Simulation summary

At the HISS level, C_i point defect near the interface of a-Al2O3 on a-InGaZn4O7 (1.3 Å into the amorphous Al2O3 from interface 2, bonded to 2 O + 1 Zn at charge +2, bonded to 1 Al + 1 In + 2 O at charge 0, Fermi level at the VBM of amorphous InGaZn4O7, against graphite) (remark: one site in one model; not converged with the cell's size; its depth differs with its charge; not checked against measurements) shows a formation energy of the defect with charge q = +2 of -2.60 eV.
According to r2SCAN+rVV10, the band of the O-H stretch of OH bonded to Al and Hf (the higher in wavenumber of 2 such; one mode per cell) at the reacting site after the step O-H* + HfCl4 → O-HfCl3* + HCl on hydroxylated (1-102) surface of α-Al2O3 at OH coverages of 4.1 nm⁻² (terminal) and 4.1 nm⁻² (bridging) (computational cell 1.2 nm² in area) (remark: the product may have lower forms) has a mean length of the bonds involved in the stretch of 0.962 Å and a k∥ (Cartesian, interatomic, along the bond) of 49.4 eV/Å².
According to transition-state theory with Eckart tunneling on r2SCAN-D4//ωB97X-D3(BJ), the gas-phase protolysis SiH2ClCH3 + H2 → SiH3Cl + CH4 (remark: the same calculation in ωB97M-V missed its lab check on rates) has a log10 of the bimolecular rate constant in cm³/(molecule·s) at 100 °C (high-pressure limit) of -48.5, a log10 of the bimolecular rate constant in cm³/(molecule·s) at 200 °C (high-pressure limit) of -40.9, a log10 of the bimolecular rate constant in cm³/(molecule·s) at 300 °C (high-pressure limit) of -36.0 and a log10 of the bimolecular rate constant in cm³/(molecule·s) at 400 °C (high-pressure limit) of -32.5.
According to HSE06 on r2SCAN geometries, a Zn atom (bonded to 4 O; 2.75 Å from the defect) at interstitial H (charge -1; as a hydroxyl; nearest metals Ga at 2.6 Å, In at 2.7 Å, In at 2.7 Å, Zn at 2.8 Å and Zn at 2.8 Å) in amorphous In-Ga-Zn oxide (In:Ga:Zn = 3:1:2) (remark: such values missed their lab check; a learned potential made the glass; metals trap two of the electrons, and in HSE06 such forms are almost never as stable as charge +1; includes a lasting rearrangement of the glass) has a nuclear quadrupole coupling constant C_Q of ⁶⁷Zn of 28.0 MHz.
At the optB88-vdW//rev-vdW-DF2 level, the reaction Rh(MeCp)(chd)* → Rh(cyclo[C(CH2)CHCHCHCH])(chd)* + H* on Rh(111) precovered with 7.6 CO per nm² (1.57 nm² cell, chd: 1,3-cyclohexadiene) (remark: the same calculation in rev-vdW-DF2 missed its lab check on clean surfaces' barriers; any barrier to entering the layer is left out) shows an Ea,app (from the gas-phase reactant) of -1.71 eV.
At the r2SCAN level, niobium atom replacing rhodium at the Σ3 [1-10](112) symmetric tilt grain boundary in RhAl of CsCl type (solute at the Rh site with the most free volume, 1 atom per 0.87 nm²) (remark: not checked against measurements) shows a solute binding energy relative to a substitutional site in bulk RhAl, negative if bound of -0.96 eV.
According to r2SCAN, interstitial Si near the interface of Si4O5N2 on Si(001) (1.6 Å into the Si from interface 1, bonded to 1 N + 1 O + 1 Si at charge +2, bonded to 2 Si at charge -1) (remark: one site in one model; one charge is only metastable; the defect moves or rebonds away from this site; its depth differs with its charge; the same calculation in HSE06 missed its lab check) has a thermodynamic charge-state transition energy (+2/0) from the top of the silicon valence band of -0.39 eV and a thermodynamic charge-state transition energy (0/-1) from the top of the silicon valence band of 1.63 eV.
At the rev-vdW-DF2 level, the reaction 1/2 [CoCl2]2(g) + 2/3 SiH3CH3(g) → Co(s) + 2/3 SiCl3CH3(g) + H2(g) (remark: this method missed its lab check, putting depositions too far uphill) shows an electronic energy of reaction of -2.47 eV, a ΔG_rxn (200 °C, each gas at 1 bar) of -2.52 eV, a ΔG_rxn (300 °C, each gas at 1 bar) of -2.52 eV and a ΔG_rxn (400 °C, each gas at 1 bar) of -2.53 eV.
According to HSE06 on r2SCAN geometries, a Ga atom (bonded to 4 O; 3.78 Å from the defect) at interstitial H (charge +1; as a hydroxyl; nearest metals Ga at 2.4 Å, Zn at 2.6 Å, Ga at 2.7 Å, Ga at 2.9 Å and Zn at 3.0 Å) in amorphous In-Ga-Zn-O (In:Ga:Zn = 1:3:2) (remark: such values missed their lab check; a learned potential made the glass) has a ⁷¹Ga quadrupole coupling constant (C_Q) of 16.2 MHz.
According to r2SCAN, a free-standing 1.1 nm thick (0001) film of NbSi2 [P6222] (5 atomic layers) (remark: not checked against measurements) has a formation energy per atom relative to the parent bulk crystal at 0 K of 0.399 eV/atom and an energy relative to bulk, normalised to the nominal surface area (T = 0 K) of 2.39 J/m2.
At the r2SCAN+rVV10 level, the band of the bend of OH bonded to Ga (mixed with the bend of OH bonded to two Zn; one mode per cell) at the reacting site before the step O-SiH2(NEt2)* + H2O → O-SiH2(OH)* + HNEt2 (earlier: SiH2(NEt2)2 binds at O-H and loses NEt2 as HNEt2) on a-InGaZnO4 with 6.9 surface OH sites per nm² (computational cell 1.2 nm² in area) (remark: such values missed their lab check in r2SCAN+rVV10; one small patch, and a learned potential made the glass) shows a harmonic vibrational frequency of 826 cm^-1.
According to PBEsol ΔSCF on r2SCAN+rVV10 geometries, a C atom (in C13H17HfO; bonded to 3 H and C; C-C 1.49 Å) of reacted Hf(MeCp)2Me(OMe) (split into C13H17HfO (on Ru) and CH3 (on Ru)) on adsorbate-free Ru(0001) (coverage 0.63 × 10¹⁴ cm⁻²) (remark: not checked against measurements; other products may be lower) has a core-level C 1s binding-energy shift (relative to C bonded to 3 H and C in gaseous Hf(MeCp)2Me(OMe), after adding the adsorbate-free surface's work function) of -0.50 eV.
At the LC-ωPBE-D3(BJ)/SMD//B3LYP-D4 level, the aqueous cleavage of the Si-O bond of Si(OH)3-OAl(OH)3⁻ (a cluster model of a silicate of Al) by water (helped by H3PO4) (1 M etchant, 3 more waters treated explicitly, associative channel) (remark: this method missed its lab check; in ωB97M-V/SMD it lies below a neighboring minimum, so is no barrier from that side; includes the metal's uptake of water; the metal may hold too few waters; forms with a further bridge, which can be much lower, were left out) shows a Gibbs energy of activation for TS1 measured from the separated reactants (Si-O formation and H transfer, 25 °C) of 49.8 kJ/mol and a TS2 free energy referenced to the free reactants (H-transfer step, T = 25 °C) of 42.9 kJ/mol.
At the r2SCAN ΔSCF level, an In atom (with a share of the trapped electrons; neighbours O at 2.09, 2.15, 2.16 and 2.45 Å; nearest metal Ga at 2.54 Å; 2.69 Å from the defect) at an O vacancy holding one H (charge -1; as H on metal; the missing O was bonded to 3 In and 1 Ga; nearest metals Ga at 1.8 Å, In at 2.2 Å, In at 2.4 Å, In at 2.7 Å and Ga at 2.8 Å) in amorphous In-Ga oxide (In:Ga = 1:2) (remark: not checked against measurements; a learned potential made the glass; metals trap two of the electrons, and in HSE06 such forms are almost never as stable as charge +1; includes a lasting rearrangement of the glass; without the cell's charged background, about 0.2 eV higher per unit of positive charge) shows a ΔEB(In 3d) with respect to the pristine-film In average of -0.70 eV.
At the r2SCAN on HSE06 geometries level, W substituting for Sn (WSn) in rutile SnO2 [No. 136] (charge +1, spin 1/2, about D2h symmetry, nucleus: O with 1 W at 1.95 Å and 2 Sn at 2.15 Å, 1.95 Å from the atom with the most spin, mean of 2 alike) (remark: sensitive to the k-mesh; in a test radical the isotropic part was over 25% off the all-electron value) shows a ¹⁷O isotropic hyperfine coupling constant of 1.69 MHz and a ¹⁷O anisotropic hfi parameter (A∥ − a)/2 of 1.24 MHz.
According to r2SCAN with half a core hole, an O atom (neighbours Ga at 1.90 Å (which has 4 O), Ga at 1.91 Å (4 O), Zn at 1.95 Å (4 O), Zn at 2.27 Å (4 O); 1.59 Å from the defect) at an O vacancy (charge +2; the missing O was bonded to 1 In, 1 Ga and 2 Zn; nearest metals Zn at 2.1 Å, Zn at 2.3 Å, Ga at 2.3 Å, In at 2.6 Å and Ga at 2.9 Å) in amorphous In-Ga-Zn-O (In:Ga:Zn = 1:1:4) (remark: such values missed their lab check; a learned potential made the glass) has a change in oxygen K-edge X-ray absorption onset energy from that of the same atom without the defect of 0.44 eV and an O K-edge NEXAFS centroid shift referenced to the same atom without the defect of -0.32 eV.
At the rev-vdW-DF2 level, CF2O adsorbed on Pt(111) shows a change in zero-point energy upon adsorption of 0.02 eV, a net Bader charge of the adsorbate of -0.03 e, an adsorption-induced work function change at a coverage of one adsorbate per 1.29 nm² of -0.12 eV and a wavenumber of the stiffest harmonic adsorbate mode of 1873 cm^-1.
At the LAK on r2SCAN geometries level, ZnO (P63mc) with P on 1.39% of the Zn sites (5.9×10²⁰ cm⁻³) (periodic array of neutral dopants, at the undoped r2SCAN lattice, site symmetry 3m, no spin-orbit coupling) (remark: not checked against measurements) shows a valence band edge shift due to doping (lowest split component) of -0.314 eV, a weight of the lowest split VBM level in the spectral function of 20 %, a shift caused by doping in the second lowest of the levels split from the top of the valence band of 0.110 eV and a spectral weight (SW) of the second lowest of the levels split from the top of the valence band of 67 %.
At the HSE06 on r2SCAN+rVV10 geometries level, planar-constrained hexagonal h-AlN with 4.17% of the cations replaced by Be and 4.17% by Zr (zero external stress, random alloy modelled by one Al44Be2Zr2N48 SQS) (remark: not checked against measurements) shows a relative energy (wurtzite phase = 0) of 198.1 meV per formula unit.
According to r2SCAN+rVV10 with HSE06 band edges, Si substituting for Sb (SiSb) in BiSbTe3 [No. 10] (ordered phase of the alloy) (remark: a charge may not be stable; this method missed its lab check) has a maximum stable charge state of 1 e and a minimum stable charge state of -1 e.
According to r2SCAN molecular dynamics, the recoil ejection of HCl from the surface of (0001) surface of α-quartz SiO2, originally bare and siloxane-terminated, then dosed with 7.0 HCl per nm² (kick along the outward normal to the group HCl as a whole, which has no covalent bonds to the surface and whose Cl is outermost, 1.44 nm² cell at 0 K, one trajectory after a recoil of 0.1972 eV, the departing fragment being the kicked atoms with any ligands that hung on them, less any that have broken away) (remark: may be off, as the trajectory didn't conserve energy well) has an elevation gain of the departing fragment at 49.3 fs of 0.50 Å, an elevation gain of the departing fragment at 100.3 fs of 1.00 Å, an elevation gain of the departing fragment at 157.3 fs of 1.50 Å, an elevation gain of the departing fragment at 226.3 fs of 2.01 Å, an elevation gain of the departing fragment at 314.8 fs of 2.50 Å and an elevation gain of the departing fragment at 403.3 fs of 3.01 Å.
At the transition-state theory on r2SCAN+rVV10 level, an isolated Sb atom adsorbed on the basal plane of single-layer 1T-ZrS2 (remark: this method missed its lab check on barriers; may depend on the cell and k-mesh; the prefactor is assumed, and may be tenfold off) shows a k_hop per path along the easiest direction (T = 25 °C) of 1.3e+08 s⁻¹, a k_hop per path along the easiest direction (T = 100 °C) of 1.5e+09 s⁻¹, a k_hop per path along the easiest direction (T = 250 °C) of 2.4e+10 s⁻¹ and a k_hop per path along the easiest direction (T = 400 °C) of 1.2e+11 s⁻¹.
According to DD-PBE0 on HSE06 geometries, the La–Si complex (LaHf–SiHf) in HfO2 [No. 29] (charge 0, spin 1/2, about C1 symmetry, nucleus: O with 1 Si at 1.70 Å, 1 Hf at 2.23 Å and 1 La at 2.59 Å, 2.09 Å from the atom with the most spin) (remark: a lower, rearranged state exists; the electron may be partly the host's own) has a ¹⁷O isotropic hyperfine coupling constant of -79.5 MHz, a ¹⁷O anisotropic hfi parameter (A∥ − a)/2 of -51.4 MHz, a nuclear quadrupole coupling constant of ¹⁷O of 6.29 MHz and a Voronoi atomic spin population ρ of 0.306 electrons.
According to PBEsol ΔSCF on r2SCAN geometries, the Ca–Ga complex (Ca_Ga–Ga_i) in β-Ga2O3 [No. 12] (charge 0, on the Ga site with 6 O at 1.94 to 2.07 Å, atom: O with 2 Ga at 1.79 to 1.86 Å and 1 Ca at 2.17 Å, 2.2 Å from the defect) (remark: such values missed their lab check) has an O 1s core-level shift relative to the same site in the perfect crystal of -0.87 eV and an O 1s core-level binding energy shift relative to the average over O sites in the perfect crystal of -1.09 eV.
According to r2SCAN+rVV10//rev-vdW-DF2, H2 adsorbed on Mo(321) precovered with 1.8 PhEt per nm² (1.67 nm² cell, PhEt: ethylbenzene) (remark: the same calculation in rev-vdW-DF2 missed its lab check on clean surfaces; it may split as it lands) has a chemisorption or physisorption energy (negative if bound) of -0.42 eV.
According to rev-vdW-DF2, an ordered monolayer of the thiol C10H5F17S (R-SH → RS* + ½ H2, R = 1H,1H,2H,2H-perfluorodecyl) on bare Nb(110) substrate (2.61 molecules/nm², 1 per cell) (remark: this kind of calculation missed its lab check) has a z_max(molecules) − z_max(uncoated surface), excluding H atoms of 12.0 Å.
At the r2SCAN level, the Hf–O complex (HfAl–ON) in AlN (charge -2, C1 symmetry, atom: the defect's O, with 3 Al and 1 Hf as neighbours) shows an on-site force constant along the stiffest axis (all other atoms fixed) of 26.7 eV/Å², an intermediate principal value of the onsite force-constant tensor Φii (all other atoms clamped) of 22.9 eV/Å² and a smallest eigenvalue of the on-site force-constant matrix with all other atoms held fixed of 8.87 eV/Å².
According to TASK on r2SCAN geometries, I-doped ZnTe (F-43m, 5.6×10²⁰ cm⁻³, 3.12% of Te sites substituted) (periodic dopant array, charge state q = 0, cell fixed to the undoped r2SCAN+rVV10 lattice, no SOC) (remark: not checked against measurements) has an Ec(L) − E_CBM in the undoped host of 0.259 eV and a L-valley energy shift with respect to the CB edge due to doping of 0.018 eV.
At the r2SCAN level, a Ga atom (bonded to 6 O; to 5 O without the defect; 2.26 Å from the defect) at interstitial H (charge -1; as a hydroxyl; nearest metals Ga at 2.2 Å, Ga at 2.3 Å, Ga at 2.3 Å, Ga at 2.6 Å and Ga at 2.7 Å) in amorphous In-Ga oxide (In:Ga = 1:5) (remark: not checked against measurements; a learned potential made the glass; metals trap two of the electrons, and in HSE06 such forms are almost never as stable as charge +1; includes a lasting rearrangement of the glass; without the cell's charged background, about 0.2 eV higher per unit of positive charge; with the core hole its sign may differ) shows an initial-state Ga 1s core-level binding energy shift relative to the Ga average in the defect-free film of -0.15 eV and an initial-state ΔBE(Ga 1s) vs. the same atom without the defect of -0.33 eV.
According to rev-vdW-DF2, gaseous AlC15H34NO, the monomer of Al2(C7H16NO)2(tBu)4 (C7H16NO has SMILES CC(C)(C)NCCC[O-]) (from the crystal with space group C2/c, 4 formula units per primitive cell, hypothetical packing copied from the Ga analogue, an ordered model of a disordered crystal) has a molecular dipole moment of 6.26 D.
According to detailed balance with unit sticking on optB88-vdW//rev-vdW-DF2, adsorbed AlH(N(CH3)2)2 on RuAl(110) (Al/Ru termination) (remark: the same calculation in rev-vdW-DF2 missed its lab check on binding energies) has a base-10 logarithm of the desorption rate constant in s⁻¹ at 200 °C of -16.7, a base-10 logarithm of the desorption rate constant in s⁻¹ at 300 °C of -10.4 and a base-10 logarithm of the desorption rate constant in s⁻¹ at 400 °C of -6.0.
At the ωB97M-V/SMD//B3LYP-D4 with no outer waters level, the aqueous conversion of [Pt(C2H6NO)(H2O)2]⁺ (square planar, singlet, ligand bound by 1 alcohol O and 1 amine N) to [Pt(C2H7NO)(OH)(H2O)2]⁺ (square planar, singlet, ligand bound by 1 amine N, protonated at alcohol O) (balanced by liquid water; ligand, in any protonation state: ethanolamine) (remark: not checked against measurements) shows a standard Gibbs energy change (ΔG°, 25 °C) of 12.8 kJ/mol.